First-principles data

Calculations on the recoil ejection of H from the surface of H-terminated Si₀.₅Ge₀.₅(100)-(2×1) (one H per dimer atom) after addition of 1.6 HF per nm² (H recoil perpendicular to and away from the surface, outermost site, 1 H–Ge surface bond, cell area 1.22 nm², 0 K) with r2SCAN molecular dynamics (remark: not checked against measurements; from the kinematics of one elastic head-on hit from behind, so not a sputtering threshold) yield a He ion energy required to give the threshold recoil in a head-on elastic collision of 5.04 eV, a Ne ion energy required to give the threshold recoil in a head-on elastic collision of 17.9 eV, an Ar ion energy required to give the threshold recoil in a head-on elastic collision of 33.7 eV, a Kr ion energy required to give the threshold recoil in a head-on elastic collision of 68.9 eV, a Xe ion energy required to give the threshold recoil in a head-on elastic collision of 107 eV and a threshold incident electron energy Eth for knock-on ejection of 1.49 keV.
With r2SCAN molecular dynamics, we obtain for the recoil ejection of Co from the surface of clean (0001) surface of cobalt (recoil direction 50° off the outward surface normal, random unblocked azimuth, given to an outermost Co atom with 9 Co-Co bonds to the surface, 0.63 nm² supercell, 0 K) (remark: this method missed its lab check on differences between elements' cohesive energies; it probably has to squeeze past another atom; a weaker kick sends it skimming sideways, and might free it in the end; from the kinematics of one elastic head-on hit from behind, so not a sputtering threshold) a He ion energy required to give the threshold recoil in a head-on elastic collision of 34.8 eV, a Ne ion energy required to give the threshold recoil in a head-on elastic collision of 10.9 eV, an Ar ion energy required to give the threshold recoil in a head-on elastic collision of 8.61 eV, a Kr ion energy required to give the threshold recoil in a head-on elastic collision of 8.55 eV, a Xe ion energy required to give the threshold recoil in a head-on elastic collision of 9.69 eV and a threshold incident electron energy Eth for knock-on ejection of 188 keV.
Calculations on the recoil ejection of In from the surface of bare bixbyite In2O3(111) (kick along the outward normal to the In atom, which has 5 In-O bonds to the surface and lies 0.87 Å below the highest atom, 1.78 nm² cell at 0 K) with r2SCAN molecular dynamics (remark: not checked against measurements; it probably comes clear as an ion, and the cost of making it neutral is counted; from the kinematics of one elastic head-on hit from behind, so not a sputtering threshold) yield a He ion energy required to give the threshold recoil in a head-on elastic collision of 117 eV, a Ne ion energy required to give the threshold recoil in a head-on elastic collision of 30.1 eV, an Ar ion energy required to give the threshold recoil in a head-on elastic collision of 20.0 eV, a Kr ion energy required to give the threshold recoil in a head-on elastic collision of 15.7 eV, a Xe ion energy required to give the threshold recoil in a head-on elastic collision of 15.4 eV and a threshold incident electron energy Eth for knock-on ejection of 528 keV.
With r2SCAN molecular dynamics, we obtain for the recoil ejection of Mo from the surface of surface obtained by adding 3.6 F atoms per nm² to bare Mo(110) (Mo given momentum along the outward surface normal, 10 Mo-Mo and 1 Mo-F bonds to the rest of the surface, Δz = 1.43 Å below the highest atom, 0.84 nm² cell, 0 K) (remark: this method missed its lab check on differences between elements' cohesive energies; it probably has to squeeze past another atom; from the kinematics of one elastic head-on hit from behind, so not a sputtering threshold) a He ion energy required to give the threshold recoil in a head-on elastic collision of 52.8 eV, a Ne ion energy required to give the threshold recoil in a head-on elastic collision of 14.1 eV, an Ar ion energy required to give the threshold recoil in a head-on elastic collision of 9.77 eV, a Kr ion energy required to give the threshold recoil in a head-on elastic collision of 8.15 eV, a Xe ion energy required to give the threshold recoil in a head-on elastic collision of 8.32 eV and a threshold incident electron energy Eth for knock-on ejection of 279 keV.
With r2SCAN molecular dynamics, we obtain for the recoil ejection of Br from the surface of surface obtained by adding 1.3 Br atoms per nm² to bare Ru(0001) (outermost surface Br, 3-fold coordinated to Ru, kicked straight out along the normal, lateral cell area 0.76 nm², 0 K) (remark: this method missed its lab check on differences between elements' cohesive energies; from the kinematics of one elastic head-on hit from behind, so not a sputtering threshold) a He ion energy required to give the threshold recoil in a head-on elastic collision of 20.9 eV, a Ne ion energy required to give the threshold recoil in a head-on elastic collision of 5.91 eV, an Ar ion energy required to give the threshold recoil in a head-on elastic collision of 4.28 eV, a Kr ion energy required to give the threshold recoil in a head-on elastic collision of 3.81 eV, a Xe ion energy required to give the threshold recoil in a head-on elastic collision of 4.04 eV and a threshold incident electron energy Eth for knock-on ejection of 124 keV.
With r2SCAN molecular dynamics, we obtain for the recoil ejection of Br from the surface of initially bare Cu(110), then modified (added Br: 8.4 per nm²) (kick along the outward normal to the Br atom, which has 2 Br-Cu bonds to the surface and is outermost, 0.72 nm² cell at 0 K) (remark: this method missed its lab check on differences between elements' cohesive energies; may be off, as the trajectory didn't conserve energy well; the fragment may still share charge with the slab where its flight was stopped; from the kinematics of one elastic head-on hit from behind, so not a sputtering threshold) a He ion energy required to give the threshold recoil in a head-on elastic collision of 18.0 eV, a Ne ion energy required to give the threshold recoil in a head-on elastic collision of 5.09 eV, an Ar ion energy required to give the threshold recoil in a head-on elastic collision of 3.69 eV, a Kr ion energy required to give the threshold recoil in a head-on elastic collision of 3.28 eV, a Xe ion energy required to give the threshold recoil in a head-on elastic collision of 3.48 eV and a threshold incident electron energy Eth for knock-on ejection of 108 keV.
Calculations on the recoil ejection of O from the surface of surface obtained by adding 0.8 O atoms per nm² to bare Al(100) (outermost surface O, 3-fold coordinated to Al, kicked straight out along the normal, lateral cell area 1.27 nm², 0 K) with r2SCAN molecular dynamics (remark: this method missed its lab check on differences between elements' cohesive energies; from the kinematics of one elastic head-on hit from behind, so not a sputtering threshold) yield a He ion energy required to give the threshold recoil in a head-on elastic collision of 13.8 eV, a Ne ion energy required to give the threshold recoil in a head-on elastic collision of 8.92 eV, an Ar ion energy required to give the threshold recoil in a head-on elastic collision of 10.8 eV, a Kr ion energy required to give the threshold recoil in a head-on elastic collision of 16.4 eV, a Xe ion energy required to give the threshold recoil in a head-on elastic collision of 22.7 eV and a threshold incident electron energy Eth for knock-on ejection of 60.6 keV.
With r2SCAN molecular dynamics, we obtain for the recoil ejection of Hf from the surface of rearranged form of bare monoclinic HfO2(001), then modified (added HCl: 0.9 per nm²) (kick along the outward normal to the Hf atom, which has 5 Hf-O and 1 Hf-Cl bonds to the surface and lies 1.97 Å below the highest atom, 1.06 nm² cell at 0 K) (remark: not checked against measurements; it probably comes clear as an ion, and the cost of making it neutral is counted; may be off, as the trajectory didn't conserve energy well; it passes close to another atom; from the kinematics of one elastic head-on hit from behind, so not a sputtering threshold) a He ion energy required to give the threshold recoil in a head-on elastic collision of 199 eV, a Ne ion energy required to give the threshold recoil in a head-on elastic collision of 46.9 eV, an Ar ion energy required to give the threshold recoil in a head-on elastic collision of 28.6 eV, a Kr ion energy required to give the threshold recoil in a head-on elastic collision of 19.7 eV, a Xe ion energy required to give the threshold recoil in a head-on elastic collision of 17.5 eV and a threshold incident electron energy Eth for knock-on ejection of 787 keV.
With r2SCAN molecular dynamics, we obtain for the recoil ejection of O from the surface of initially bare cubic TaN(100), then modified (N replaced by O: 7.8 per nm²) (outermost surface O, 2-fold coordinated to Ta, kicked straight out along the normal, lateral cell area 0.77 nm², 0 K) (remark: not checked against measurements; from the kinematics of one elastic head-on hit from behind, so not a sputtering threshold) a He ion energy required to give the threshold recoil in a head-on elastic collision of 14.1 eV, a Ne ion energy required to give the threshold recoil in a head-on elastic collision of 9.15 eV, an Ar ion energy required to give the threshold recoil in a head-on elastic collision of 11.1 eV, a Kr ion energy required to give the threshold recoil in a head-on elastic collision of 16.8 eV, a Xe ion energy required to give the threshold recoil in a head-on elastic collision of 23.3 eV and a threshold incident electron energy Eth for knock-on ejection of 62.0 keV.